First-principles data

gas-phase reaction MoO2Br2 + SiH3OSiOSiH3 → MoO2(SiBr(OSiH3)2)Br, second reactant: a molecular model of a twofold Si, which is a silylene; surface modeled: silica / ωB97M-V//ωB97X-D3(BJ) (remark: not checked against measurements; a species has a lower, rearranged form) / ΔrG(300 °C, 1 bar) -16.7 kJ mol⁻¹ / ΔrG(400 °C, 1 bar) 2.0 kJ mol⁻¹
gas-phase reaction MoO2Br2 + Si(NH2)(OSiH3)3 → MoO2(NH2)Br + SiBr(OSiH3)3, second reactant: a molecular model of an amino group on oxide; surface modeled: silicon oxynitride / ωB97M-V//ωB97X-D3(BJ) (remark: not checked against measurements) / ΔrG(300 °C, 1 bar) 18.1 kJ mol⁻¹ / ΔrG(400 °C, 1 bar) 18.5 kJ mol⁻¹